When an O atom (bonded to 1 In, 1 Ga and 2 Zn at 1.93 to 2.20 Å) in a-InGaZnO<sub>4</sub> (cooling rate 3 K/ps) (quenched sample no. 2, free of defects) is calculated with LAK on r2SCAN geometries (remark: such values missed their lab check; a learned potential made the glass), the quadrupole coupling C_Q of ¹⁷O is 1.89 MHz.